DFT results

When Al3P2As in Imm2 is calculated with PBE+D2, the direction-averaged hole mass mh (harmonic mean) is 0.313 mₑ.

When trigonal LuScO3 (lutetium scandium oxide) in P3m1 is calculated with DFT (PBEsol), the direction-averaged hole mass mh (harmonic mean) is 0.843 mₑ.

When orthorhombic W3MoSe4Te4 in Pmm2 (+2% axial strain in the [001] direction) is calculated with PBE+D3(BJ), the direction-averaged hole mass mh (harmonic mean) is 1.135 mₑ, the E_strained − E_unstrained is 3.895 meV per atom and the axial stress under uniaxial loading (tensile positive) is 2.822 GPa.

We ran DFT (PBE) on tetragonal CsRbF2 (cesium rubidium fluoride) in P4/mmm (remark: doubtful) and found that its direction-averaged hole mass mh (harmonic mean) is 1.992 mₑ.